Computed values

Q: What does ωB97X-D3(BJ) give for the transition state of the gas-phase abstraction Rh(MeCp)(chd) + Br → Rh(cyclo[CH2CHCHCHCHCH])(MeCp) + HBr (doublet path; chd: 1,3-cyclohexadiene)?
A: The length of the breaking C–H bond is 1.44 Å, the Mayer bond order for the C-H bond being cleaved is 0.39, the Br-H distance (forming bond) is 1.63 Å and the Mayer's bond order for the nascent bromine-hydrogen bond is 0.60.

Q: What does PBEsol on r²SCAN geometries give for substitutional Zn on the Zr site in amorphous ZrB2 (average over sites) (remark: not checked against measurements; a learned potential made the glass; some hops differ from the host atom's; only 1 site gave a value; sites were chosen for an easy hop of the host's atom)?
A: The ΔE_a vs Zr self-diffusion, vacancy hop (barrier difference − binding) is -0.20 eV.